DFT results

formula, space group, theory, remark, result
C3H7Br2NO2Pb, P21/c, HSE06, -, calculated band gap 3.2 eV
WP4O12, C2/c, r2SCAN+U, -, mean Bader basin volume (W) 11.2 Å³; mean Bader basin volume (P) 2.9 Å³; mean Bader basin volume (O) 16.8 Å³
ordered La2AsSe0.75S0.25, R-3m, r2SCAN+rVV10, -, mean Bader charge (La) 1.62 e; mean Bader charge (As) -1.78 e; mean Bader charge (Se) -1.45 e; mean Bader charge (S) -1.50 e
Zr2Au6Zn, C2/m, r2SCAN, "metallic, and in good metals electrons carry most of the heat", bulk over shear modulus 4.02; longitudinal sound speed 3.67 km/s; transverse sound speed 1.59 km/s; mean sound speed 1.79 km/s; Debye temperature 203 K; minimum lattice thermal conductivity 0.55 W/(m K)
Hf3In5, Cmmm, r2SCAN, -, states at Fermi level with spin-orbit coupling 0.45 per eV per atom
Y4CuC2S, P-6m2, r2SCAN, -, interband ε2 (3 eV) 8.4; interband ε2 (5 eV) 5.0
Ti3NiZn2, P4/mmm, r2SCAN, -, mean Bader charge (Ti) 1.17 e; mean Bader charge (Ni) -1.38 e; mean Bader charge (Zn) -1.06 e
Y7Co4InGe12, P4/m, r2SCAN, -, mean Bader basin volume (Y) 15.5 Å³; mean Bader basin volume (Co) 14.2 Å³; mean Bader basin volume (In) 27.3 Å³; mean Bader basin volume (Ge) 21.2 Å³
Pd9Au2In, P4/mmm, r2SCAN, -, formation energy -0.2 eV per atom
Ba2NiMnClF7, P21/m, r2SCAN+U, -, mean Bader charge (Ba) 1.73 e; mean Bader charge (Ni) 1.44 e; mean Bader charge (Mn) 1.62 e; mean Bader charge (Cl) -0.76 e; mean Bader charge (F) -0.82 e
Mg2Hf2Ir3, R-3m, r2SCAN, -, resistivity times mean free path along worst axis 22.1 ×10⁻¹⁶ Ω m²
C12H9Cl2CuN3S, Cc, r2SCAN+rVV10, -, hole mass (at 10° from c) 2.4 m_e; hole mass (at 10° from the normal to the bc plane) 4.6 m_e; hole mass (along b) 28 m_e